Calculated properties

BaCu2GaS4 (100) surface in I-42m, no. 121, 6.3 Å film / r2SCAN / surface energy 0.33 J/m²
PtSe2Br2 in C2/m, no. 12 / rVV10 (remark: doubtful) / hole mass (harmonic mean over directions) 1.016 m_e